formula  symmetry  functional  computed direct gap E_g^dir [eV]  volumetric mass density [g/cm³]  formation energy with respect to competing phases [meV per atom]  experiment
InSbO4 (indium antimonate)  Cmmm  HSE06  2.60  6.79  22  InSbO4 (tetragonal, P42/mnm): density = 6.89 g/cm³ (calculated from lattice parameters)